When BaSrMg (Imma) is calculated with DFT (r2SCAN), the V/N is 48.0 Å^3/atom.

When CsZnAs (C2/m) (at 1 GPa) is calculated with DFT (r2SCAN), the ε$_{s}$ is 10.2.

When HgZn$_{7}$S$_{6}$Te$_{2}$ (P3m1, No. 156) (+3% equibiaxial strain in (0001)) is calculated with PET-OMat-S+D3(BJ) (machine-learned potential), the Tr(κ$_{L}$)/3 at 300 K is 2.922 W/m-K, the κ$_{ph}$(300 K) perpendicular to the c axis is 3.572 W/m-K, the lattice thermal conductivity κ$_{L}$ along c at 300 K is 1.620 W/m-K and the isotropic average of the lattice thermal conductivity tensor at 300 K in the absence of isotopic disorder is 2.976 W/m-K.

We ran BEEF-vdW on BaCd$_{2}$C$_{3}$N$_{6}$ (C2/m, No. 12) and found that its V/N is 15.8 Å^3/atom.

We ran DFT (r2SCAN) on Hf2NbSi (P4/mmm) and found that its density of states within about 0.2 eV of the Fermi energy is 0.691 states/eV per atom, its Fermi velocity averaged over the Fermi surface is 3.683 10⁵ m/s, its Drude ħω_p (rms average over x, y and z) is 4.183 eV, its in-plane Drude plasma frequency is 4.437 eV, its bulk resistivity × MFP, directional mean is 11.93 10⁻¹⁶ Ω m² and its ρλ perpendicular to the c-axis is 10.31 10⁻¹⁶ Ω m².

When Ni2Ga2Sn (P-3m1) is calculated with DFT (r2SCAN), the lowest zone-center optical phonon frequency (negative if imaginary) is 95.26 cm^-1.

When GePb2Te3 (C2/m) (on the lattice of GeSn2Te3) is calculated with hybrid DFT (HSE06), the computed energy band gap is 0.89 eV.

When CaMgPd2Si2 (P-3m1) is calculated with HISS, the computed energy band gap is 0.00 eV.

When ScPdGa (P$\bar{6}$m2, No. 187) is calculated with WC, the formation energy is -0.85 eV per atom.

We ran PET-OMat-S (machine-learned potential) on AlInSbBi (Pmm2, No. 25) and found that its V/N is 34.9 Å^3/atom.

We ran DFT (r2SCAN) on Sr$_{2}$FeO$_{2}$F$_{2}$ (I4/mmm, No. 139) and found that its density of states within about 0.2 eV of the Fermi energy is 0.093 states/eV per atom, its spin polarization P close to the Fermi level is -42.98 % and its largest local spin magnetic moment μ$_{spin}$ is 3.358 μ_B.

We ran rVV10 on ZrSe$_{5}$ (Cmcm, No. 63) (uniaxially strained by -0.8% along [001]) and found that its V/N is 27.0 Å^3/atom.

When Cs4HFBr2 (P2/m) is calculated with SevenNet-0 (machine-learned potential), the compression modulus is 13 GPa.

When Ge2CdS2Te (P3m1) is calculated with PET-OMAD-S (machine-learned potential), the c$_{11}$ is 96.88 GPa, the c$_{12}$ is 45.20 GPa, the c$_{13}$ is 38.12 GPa, the c$_{33}$ is 70.56 GPa and the c$_{44}$ is -3.49 GPa.

When VTaCN (P$\bar{6}$m2, No. 187) is calculated with DFT (PBEsol), the formation energy is -0.76 eV per atom.

When Mg$_{2}$SeTe (P4/mmm, No. 123) is calculated with WC, the electron band mass is 0.24 m0.

When TaCu$_{2}$In (Fm$\bar{3}$m, No. 225) is calculated with DFT (PBEsol), the V/N is 15.0 Å^3/atom.

We ran DFT (r2SCAN) on Ti$_{3}$Fe$_{2}$Zn (P4/mmm, No. 123) (under 7.5 GPa pressure) and found that its relative volume variation is -3.938 %.

We ran DFT-LDA on BaNbSbO$_{6}$ (Cm, No. 8) and found that its formation energy is -2.65 eV per atom.

We ran MACE-MPA-0 (machine-learned potential) on Ti$_{4}$SiO (P2/m, No. 10) and found that its formation energy is -1.03 eV per atom.

When Cd$_{3}$Sn$_{3}$Se$_{2}$Te$_{4}$ (C2/m, No. 12) (using the Pb$_{3}$Sn$_{3}$Se$_{2}$Te$_{4}$ cell parameters) is calculated with PET-MAD-S 1.6 (machine-learned potential) (remark: without LO-TO splitting), the highest phonon wavenumber at q = 0 (without LO–TO splitting) is 150 cm^-1.

We ran DFT (r2SCAN) on BaLaPt$_{2}$Zn$_{2}$ (P$\bar{3}$m1, No. 164) and found that its compression modulus is 68 GPa.

We ran DFT (PBEsol) on YZnSbO (P4/nmm, No. 129) and found that its c$_{33}$ is 106.0 GPa, its c$_{44}$ is 13.72 GPa, its Poisson's ratio (Voigt–Reuss–Hill average) is 0.331, its v$_{L}$ (polycrystal) is 4.193 km/s, its shear sound speed (polycrystalline) is 2.106 km/s and its θ$_{D}$^el is 264.2 K.

When WPt$_{2}$ (Immm, No. 71) (uniaxially strained by -2.25% along [100]) is calculated with r2SCAN+SOC (remark: doubtful), the strain energy per atom is 10.37 meV per atom.